Simulation summary

interstitial H near the interface of amorphous HfO2 on amorphous SiO2, 0.7 Å into the amorphous SiO2 from interface 2, bonded to 1 O at charge +1, bonded to 1 Hf at charge -1 by r²SCAN (remark: one site in one model; shallow levels aren't counted; its depth differs with its charge) => stable charge with the Fermi level at the VBM of amorphous HfO2 1 e, stable charge with the Fermi level at the CBM of amorphous HfO2 -1 e
near-interfacial V_O in an amorphous HfO2/Al2O3 bilayer, both layers amorphous, a-Al2O3 side, 1.9 Å from interface 2, local coordination 3 Al + 1 Hf by TASK (remark: one site in one model; shallow levels aren't counted; a nearby site is lower; a lower state of another sort isn't counted; a lower structure may be missing) => stable charge with the Fermi level at the VBM of amorphous HfO2 2 e, stable charge with the Fermi level at the CBM of amorphous HfO2 0.00 e